First-principles data

substrate-free HfO₂ film 6 cation layers thick, cut parallel to the (1̄11) plane of the monoclinic P21/c crystal, with 2 H2O taken up on each face, doped with 2 N for O and 1 O vacancy per 44 Å² cell, dopants in the middle layers by LDA on r2SCAN+rVV10 geometries (remark: not checked against measurements) -> nitrogen incorporation energy with uptake of NH₃ and release of H₂O 3.243 eV per N
wurtzite beryllium oxide, strontium at the beryllium position (Sr_Be) by DD-RSH-CAM (remark: the host's gap may be too wide) -> trap level Et − Ev (+/2+) 1.42 eV, trap depth Ec − Et (+/2+) 10.24 eV
a bilayer of H-MoSeTe (Se-Mo-Te from the bottom) in AbA CbC stacking, sites lettered from the bottom, anions in capitals by LDA (remark: not checked against measurements) -> VBM energy with the top-side vacuum level set to zero -4.559 eV, conduction band minimum relative to the top vacuum level -3.679 eV
reaction Pt(CH3)3(Cp)* → Pt(CH3)3* + (Cp)* on Si-terminated PtSi(011) (axes b < a < c) precovered with 17.7 Pt per nm², cell cross-section 1.58 nm^2 by harmonic transition-state theory on r2SCAN+rVV10//rev-vdW-DF2 (remark: the same calculation in rev-vdW-DF2 missed its lab check on clean surfaces' barriers; the barrier may be far too high, as the path may not begin at the reactant's lowest pose; the surface itself rearranges; may be too fast, as any rise to the separated fragments isn't counted) -> log10 of the reaction probability per incident gas molecule at 300 °C 0.0
rutile tin dioxide (P4₂/mnm, tetragonal), scandium at the tin position (Sc_Sn), spin-polarized, total moment 2 μB at charge state +1 and 1 μB at charge state 0 by DD-r2SCAN -> trap level Et − Ev (0/+) 0.97 eV, trap depth Ec − Et (0/+) 3.02 eV
the first intermediate in the aqueous cleavage of the Sc-O bond of ScF2(H2O)-OSc(OH)2(H2O) (a cluster model of Sc2O3) by HF2⁻, 3 further explicit waters, etchant at 1 mol/L, a path on which the metal first binds the new group; at this point: with the bond whole and a new group other than water on the metal by ωB97M-V/SMD//B3LYP-D4 -> Sc-O Wiberg bond order (bond to the leaving group) 0.41, IAO charge on the central Sc atom 1.41 e, q_IAO(leaving O) -0.87 e
wurtzite gallium nitride, iron–indium complex (Fe_Ga–In_Ga), charge +1, spin 2, about Cs symmetry, nucleus: Ga with 4 N at 1.93 to 1.96 Å, 3.24 Å from the atom with the most spin, mean of 2 alike by PBEsol on HSE06 geometries (remark: the isotropic part lacks core polarization) -> Fermi contact term for ⁶⁹Ga 11.7 MHz, axial hyperfine coupling constant b of ⁶⁹Ga (with A∥ = a + 2b) 2.35 MHz
NH₂/NH-terminated β-Si₃N₄(0001) with 6.0 NH₂ nm⁻² and 6.0 NH nm⁻², Si atom (in C2H7NSi; bonded to H and N, and to N of the surface) of the adsorbed product of the step N-SiH(NMe2)2* + H → N-SiH(NMe2)* + HNMe2 (earlier: SiH(NMe2)3 binds at N-H and loses NMe2 as HNMe2), adsorbed at a surface density of 0.67 × 10¹⁴ per cm² by r2SCAN+rVV10 (remark: the product may have lower forms) -> internuclear distance of the silicon-hydrogen bond 1.50 Å, internuclear distance of the silicon-nitrogen bond 1.74 Å, bond length between adsorbate Si and surface N 1.71 Å, z coordinate relative to the highest non-hydrogen atom of the slab without adsorbate 1.6 Å
Pca2₁ ZrO₂ with 6.25% Nd on cation sites, compensated by vacancies on 1.56% of O sites, -2% biaxially strained (111) film, disorder represented by a single Zr₃₀Nd₂O₆₃ SQS, concerted polarization flip, polar and spacer layers exchanging roles by GGA-PBEsol (remark: not checked against measurements) -> switching barrier Eb 32.4 meV per formula unit, energy of the switched state referenced to the as-built state, dopants staying on the same sites 26.4 meV per formula unit, Ps along c (ΔP/2) 48.0 μC/cm2
adsorbed Ru monomer on compressively strained Cu(110) (1.5%, biaxial) by RPBE (remark: not checked against measurements) -> adatom–substrate atom exchange barrier 0.247 eV
Cr(C₆H₆)(CO)₂⁺ + CO + 2e⁻ channel in electron ionization of gas-phase Cr(C₆H₆)(CO)₃ by PBE0-D3(BJ)//ωB97X-D3(BJ) (remark: not checked against measurements; the double hybrid and the other functionals disagree) -> 0 K thermochemical threshold energy 8.15 eV
wurtzite aluminum nitride, gallium–hafnium complex (Ga_Al–Hf_Al), charge 0, spin 1/2, about C1 symmetry, nucleus: Al with 4 N at 1.90 to 1.92 Å, 2.98 Å from the atom with the most spin by r2SCAN on HSE06 geometries -> quadrupole coupling constant CQ(²⁷Al) -1.78 MHz, integrated spin magnetization in the atom's Voronoi volume 0.121 electrons